{"formula": "amorphous phase of In-Ga-Zn-O with 10:1:1 cation stoichiometry", "case": "In atom (bonded to 6 O; 2.82 Å from the defect) at interstitial H (charge -1; as a hydroxyl; nearest metals In at 2.6 Å, Ga at 2.6 Å, Ga at 2.8 Å, In at 2.8 Å and In at 3.1 Å)", "xc": "r2SCAN meta-GGA", "remark": "such values missed their lab check, which had only other elements; a learned potential made the glass; it may ionize in a larger cell; metals trap two of the electrons, and in HSE06 such forms are almost never as stable as charge +1; includes a lasting rearrangement of the glass", "¹¹⁵In C_Q [MHz]": 188, "asymmetry parameter η of the electric field gradient tensor": 0.41}
{"formula": "atomic hydrogen adsorbed as a layer on Ni(111)", "case": "0.85 nm² surface supercell", "xc": "optB88-vdW//rev-vdW-DF2", "remark": "not checked against measurements", "mean energy of formation per adsorbate from H₂(g) at 16.5 per nm² [eV]": -0.48, "mean energy of formation per adsorbate from H₂(g) at 18.9 per nm² [eV]": -0.48, "mean energy of formation per adsorbate from H₂(g) at 23.6 per nm² [eV]": -0.34}
{"formula": "a-In-Zn-O (cation ratio In:Zn = 5:1)", "case": "O atom (neighbours Zn at 1.93 Å (which has 4 O), In at 2.08 Å (5 O), In at 2.30 Å (6 O); 2.66 Å from the defect) at an O vacancy (charge +1; the missing O was bonded to 3 In; nearest metals In at 2.0 Å, In at 2.0 Å, In at 2.3 Å, Zn at 3.4 Å and Zn at 3.5 Å)", "xc": "r2SCAN meta-GGA", "remark": "a learned potential made the glass; it may ionize in a larger cell; this form is never the stable one in HSE06", "s-orbital spin population in the atom's PAW sphere [electrons]": 0.006, "p component of the local spin magnetization in the PAW sphere [electrons]": 0.052}
{"formula": "adsorbed RuO₄ on Ru(0001)", "xc": "RPBE//rev-vdW-DF2", "remark": "the same calculation in rev-vdW-DF2 missed its lab check; some starts fell apart, so it may be short-lived", "binding energy to the surface (negative if bound) [eV]": -2.85, "E_f [reference phases: Ru(s), H₂O(g), H₂(g)] [eV]": 3.13}
{"formula": "body-centered cubic Tl", "case": "after r2SCAN structural relaxation", "xc": "r²SCAN + SOC + Boltzmann transport with a constant mean free path", "remark": "the same calculation in r2SCAN missed its lab check; the lattice has imaginary phonons at 295 K in one or more functionals", "apparent charge-carrier density from the modulus of the mean Hall constant at 295 K [×10²² cm⁻³]": 7.27, "Hall mobility per nm of mean free path at 295 K [cm2/V·s]": 0.818}
{"formula": "polar Pca2₁ phase of Hf₀.₅Zr₀.₅O₂ with 6.25 cat.% Pb and compensating vacancies on 3.12% of O sites", "case": "fully relaxed, single Hf₁₅Zr₁₅Pb₂O₆₂ SQS", "xc": "r²SCAN+rVV10", "unit-cell volume per cation site [Å3]": 33.86, "d_polar, anion average, referenced to fluorite sites [Å]": 0.283}
{"formula": "substitutional N at a top-layer Al site of the Al-terminated θ-CuAl₂(001) surface", "case": "N moves off-site on relaxation", "xc": "RPBE on rescaled rev-vdW-DF2 geometries", "remark": "the same calculation in rev-vdW-DF2 missed its lab check on pure metals", "ΔE for host + NH₃(g) → host with N in place of one Al + 3/2 H₂(g) + Al(s) [eV]": 0.94}
{"formula": "interstitial H in amorphous In-Ga-Zn oxide (In:Ga:Zn = 4:2:3)", "case": "mean over sites, Fermi level at the conduction band minimum, against ½H2", "xc": "HISS", "remark": "a learned potential made the glass; not checked against measurements; some of its traps are shallow in r2SCAN, and may ionise in a larger cell", "formation energy at charge -1 [eV]": 0.48}
{"formula": "AlN", "case": "boron substitutional on aluminum paired with the nitrogen vacancy, charge +3, atom: N with 1 B at 1.53 Å and 3 Al at 1.97 to 1.98 Å, 1.5 Å from the defect", "xc": "r2SCAN meta-GGA", "ground-state Bader charge of N [e]": -2.34, "change in N Bader charge relative to the perfect crystal [e]": 0.06}
{"formula": "gas-phase reaction Hf(OEt)4 + H2S → Hf(OEt)3(SH) + EtOH", "xc": "transition-state theory on PBE0-D3(BJ)", "remark": "not checked against measurements; the saddle lies below the separated products; the barrier from the reactants' complex may be much higher", "log10 of the effective first-order rate constant in s⁻¹ for 100 Pa of coreactant at 200 °C": 0.8, "log10 of the effective first-order rate constant in s⁻¹ for 100 Pa of coreactant at 300 °C": 0.8, "log10 of the effective first-order rate constant in s⁻¹ for 100 Pa of coreactant at 400 °C": 0.9}
{"formula": "a-In-Ga-O (cation ratio In:Ga = 2:1)", "case": "In atom (bonded to 5 O at 2.08 to 2.21 Å), undefected host, quenched structure no. 1", "xc": "LAK on r²SCAN geometries", "remark": "such values missed their lab check, which had only other elements; a learned potential made the glass", "¹¹⁵In C_Q [MHz]": 228}
{"formula": "atomic O on NH₂/NH-covered β-Si₃N₄(0001) (6.0 and 6.0 per square nanometre, respectively)", "case": "coverage of 0.67 × 10¹⁴ cm⁻²", "xc": "CCSD(T)-corrected RPA+rSE//r²SCAN+rVV10", "remark": "not checked against measurements; at best metastable, as a reacted form is lower in r2SCAN+rVV10", "ΔE_ads (negative means binding) [eV]": -2.21}